First-principles data

## In2Ag2MgBa [P-3m1]
DFT-HSE06 results
mean atomic volume: 27 Å³/atom

## ZrK2Br5I [I4mm]
PET-MAD-S 1.6 (machine-learned potential) results
mean atomic volume: 35 Å³/atom

## Ag2SiSe3 [C2/c]
PET-OMat-S (machine-learned potential) results
mean atomic volume: 26 Å³/atom

## VMgCaI6 [P312]
PET-OMat-S+D3(BJ) (machine-learned potential) results
mean atomic volume: 35 Å³/atom

## Cd3HgZn2TeSe5 [Cm]
Stillinger-Weber (force field) results
mean atomic volume: 27 Å³/atom

## TaCs2OCl5 [I4mm]
DFT-r2SCAN results
mean atomic volume: 30 Å³/atom

## AlZnFe3Ca [P2/m]
DFT-r2SCAN results
mean atomic volume: 16 Å³/atom

## InPd2Ta [P4/mmm]
WC results
mean atomic volume: 17 Å³/atom